Computed values

Within r2SCAN+rVV10, EuMg₂Sb₂ (P-3m1) is found to have a hole effective mass in the ab plane of 1.9 m0 and a mh* (∥ c) of 38 m0.
Ca4FeN4 (Ibca) was studied in DFT (r2SCAN), where its hole effective mass along b equals 0.90 m0, its a-axis hole effective mass equals 2.6 m0 and its mh* (∥ c) equals 16 m0.
Within r2SCAN+U, nickel titanate (P1) is found to have a hole effective mass along [110] of 2.4 m0 and a m*h (4° off [1−10]) of 46 m0.
Tl₂CdBr₂F₂ (I4/mmm) was studied in r2SCAN+rVV10, where its hole effective mass in the ab plane equals 0.56 m0 and its mh* (∥ c) equals 9.0 m0.
Ca₂MnO₃(PO₄) (Cm) was studied in r2SCAN+U, where its mh* (5° from a) equals 28 m0, its hole effective mass along b equals 29 m0 and its m* of holes at 5° from the normal to (001) equals 48 m0.
Within r2SCAN+U, Bi2NiO6 (Pnnm) is found to have a hole effective mass along b of 2.8 m0, a mh* (∥ c) of 3.0 m0 and an a-axis hole effective mass of 36 m0.
Within DFT (r2SCAN), Tl₅SbO₅ (Cmc2₁) is found to have an a-axis hole effective mass of 1.7 m0, a mh* (∥ c) of 2.8 m0 and a hole effective mass along b of 3.4 m0.
Within r2SCAN+rVV10, yttrium sesquichloride (C2/m) is found to have an a-axis hole effective mass of 2.2 m0, a hole effective mass along b of 3.2 m0 and an out-of-plane hole effective mass (⊥ ab) of 33 m0.
MgP₆N₁₂H₄ (Cmce) was studied in DFT (r2SCAN), where its mh* (∥ c) equals 1.2 m0, its a-axis hole effective mass equals 2.4 m0 and its hole effective mass along b equals 7.2 m0.
Within r2SCAN+rVV10, FrCuCl₆ (P-1) is found to have a hole mass mh at 11° off the b-axis of 2.5 m0, a m*h (16° off [10−1]) of 3.9 m0 and a hole effective mass at 26° from the normal to the bc plane of 26 m0.
KCaDyCl₆ (P-31c) was studied in r2SCAN+rVV10, where its hole effective mass in the ab plane equals 16 m0 and its mh* (∥ c) equals 2.1 m0.
Within r2SCAN+U+rVV10, V3SeI7 (P1) is found to have a m* of holes at 22° from the normal to (001) of 1.3 m0, a hole mass mh at 13° off the b-axis of 2.3 m0 and a hole effective mass at 18° from the normal to the bc plane of 8.1 m0.
Within r2SCAN+rVV10, RbSmSe2 (R-3m) is found to have a hole effective mass in the ab plane of 0.52 m0 and a mh* (∥ c) of 3.2 m0.
Ag₂MgSnSe₄ (I-42m) was studied in r2SCAN+rVV10, where its hole effective mass in the ab plane equals 0.75 m0 and its mh* (∥ c) equals 0.90 m0.
titanium dioxide (Pbcn) was studied in DFT (r2SCAN), where its hole effective mass along b equals 2.3 m0, its a-axis hole effective mass equals 3.0 m0 and its mh* (∥ c) equals 13 m0. When TiO2 (anatase, I41/amd) is measured, the hole mass is 0.8 m_e (298 K) and the hole mass is 0.8 m_e.
Within DFT (r2SCAN), LiBaB₃S₆ (Cc) is found to have a hole effective mass at 6° from the normal to the bc plane of 1.7 m0, a hole effective mass along b of 2.6 m0 and a hole effective mass at 6° from the c axis of 10 m0.
RbAs₂S₄ (P-1) was studied in r2SCAN+rVV10, where its hole mass mh at 5° off the b-axis equals 0.78 m0, its m*h (9° off [10−1]) equals 1.2 m0 and its hole effective mass at 26° from the normal to the bc plane equals 4.4 m0.
KBiCd₂F₈ (Pmmm) was studied in DFT (r2SCAN), where its hole effective mass along b equals 1.3 m0 and its a-axis hole effective mass equals 7.5 m0.
LiTl2PdF6 (I4/mmm) was studied in DFT (r2SCAN), where its hole effective mass in the ab plane equals 22 m0 and its mh* (∥ c) equals 17 m0.
C₂₀H₃₂CdN₄O₆S₂ (P-1) was studied in r2SCAN+rVV10, where its m*h (2° off [01−1]) equals 7.0 m0, its m*h (4° off [111]) equals 35 m0 and its hole effective mass at 26° from the normal to the bc plane equals 46 m0.
Within r2SCAN+U, KCoPO₄·H₂O (Pc) is found to have a hole effective mass at 15° from the c axis of 3.7 m0 and a hole effective mass at 15° from the normal to the bc plane of 9.0 m0.
dellaite (Ca₆Si₃O₁₁(OH)₂) was studied in DFT (r2SCAN), where its m*h (20° off [1−10]) equals 16 m0 and its m*h (21° off [110]) equals 26 m0.
Within DFT (r2SCAN), Na₂LiZnCl₅ (Cmc2₁) is found to have an a-axis hole effective mass of 1.0 m0.
Within r2SCAN+rVV10, C₁₀H₈O₂ (P-1) is found to have a mh* (8° from a) of 6.2 m0, a m*h (13° off [1−1−1]) of 10 m0 and a m* of holes at 20° from the normal to (001) of 13 m0.
ScGa₂Cl₅ (C2/c) was studied in r2SCAN+rVV10, where its m*h (8° off [10−1]) equals 0.95 m0, its m*h (26° off [101]) equals 6.2 m0 and its hole effective mass along b equals 7.5 m0.
Within r2SCAN+rVV10, C14H11GdN2O11 (P-1) is found to have a hole effective mass at 8° from the normal to the bc plane of 5.0 m0, an effective hole mass at 16 degrees from the direction perpendicular to the a–c plane of 15 m0 and a hole effective mass at 18° from the c axis of 32 m0.
Cs2Na2P2S6 (C2/m) was studied in r2SCAN+rVV10, where its hole effective mass along b equals 0.92 m0, its a-axis hole effective mass equals 1.4 m0 and its out-of-plane hole effective mass (⊥ ab) equals 21 m0.
Within DFT (r2SCAN), dicalcium aluminate (Fmmm) is found to have a hole effective mass along b of 0.90 m0 and an a-axis hole effective mass of 0.90 m0.
NaTcCl₅ (C2/c) was studied in r2SCAN+rVV10, where its hole effective mass along [10−1] equals 1.6 m0, its hole effective mass along b equals 1.7 m0 and its m*h (10° off [101]) equals 5.7 m0.
Ag₂Hf₃OF₁₂ (R-3m) was studied in DFT (r2SCAN), where its hole effective mass in the ab plane equals 19 m0.
Within r2SCAN+rVV10, Cs₂FeVS₄ (Fddd) is found to have an a-axis hole effective mass of 8.6 m0.
Ga(NO₂)(NO₃)₄ (I-4) was studied in r2SCAN+rVV10, where its hole effective mass in the ab plane equals 19 m0 and its mh* (∥ c) equals 20 m0.